DFT results

- hydroxylated (-111) face of monoclinic-phase HfO2 bearing 2.3 terminal and 2.3 bridging OH groups per square nanometer, surface Hf atom (bonded to 6 O, and to Cl of the adsorbate; 1.8 Å below the adsorbate-free surface's top heavy atom; one of 2 alike) beside intact adsorbed GaCl3, adsorbed at a surface density of 0.76 × 10¹⁴ per cm²: r2SCAN ΔSCF on r2SCAN+rVV10 geometries (remark: its lab check passed, but had no case like this; less sure for a transition metal in a compound) ΔE_B(Hf 4f7/2) relative to the substrate line 0.09 eV, initial-state contribution to the substrate-referenced hafnium 4f7/2 binding-energy shift 0.06 eV, Hf 4f7/2 final-state shift vs. the substrate line 0.03 eV